Q: What does HSE give for interstitial B in Si2CN4 [Aea2] (remark: a lower state may be missing; the host's gap may be too narrow; this method missed its lab check)?
A: The charge-state transition level (1−/2−) referenced to the VBM is 4.16 eV and the charge-state transition level (1−/2−) under the CBM is 1.65 eV.

Task: estimate the one-shot HSE06 on r2SCAN+rVV10 orbitals and geometries result for an antipolar Pbca HfO$_{2}$ (010) slab in vacuum (6 cation layers) (indices based on a 10.0 × 5.2 × 5.0 Å unit cell, -3% in-plane biaxial strain, no adsorbates) (remark: not checked against measurements; the k-mesh can miss a band edge).
Answer: bulk-referenced electron affinity (average of the two surfaces) 2.92 eV

Task: estimate the GGA-PBEsol result for Sn interstitial migration in diamond cubic elemental silicon [No. 227] (path: the lowest for long-range travel, charge +2) (remark: the same calculation in r2SCAN missed its lab check).
Answer: migration volume (positive if pressure raises the barrier) -5.3 Å³, rate of change of the diffusion barrier with equibiaxial tensile strain in the (001) plane 37 meV/%, min. dE_m/dε over orientations (uniaxial stress ∥ [110], tensile ε > 0) -2 meV/% and highest change in migration barrier per unit tensile strain over all orientations, uniaxial stress along [110] 36 meV/%

Q: What does CCSD(T)//PBE0-D3(BJ) give for the gas-phase reaction Te(iPr)2 + NH3 → Te(iPr)(NH2) + C3H8 (remark: not checked against measurements)?
A: The heat of reaction at 298 K (ΔH, negative if exothermic) is 26.5 kJ mol⁻¹.